* Ge2Si2Ta3W (Pm, no. 6): vdW-DF-cx (remark: doubtful: it includes the strain energy of another functional's geometry) ΔEf -0.1 eV atom⁻¹
* LiS2V (C2/m, no. 12): DFT-PBEsol a 5.746 Å, length of lattice vector b 3.293 Å, unit-cell parameter c 6.113 Å, crystallographic density Dx 3.503 g/cm³, average distance from each atom to its closest neighbor 2.410 Å, conventional unit-cell parameter β 90.08 °
* O3Y2 (Pbcn, no. 60): DFT-PBE static k value 20; vs measured: O3Y2 (Ia-3): static permittivity 15 (gate dielectric)
* BaO9Sr2Zr3 (P4/mmm, no. 123): DFT-PBE average volume per atom 15 A^3/atom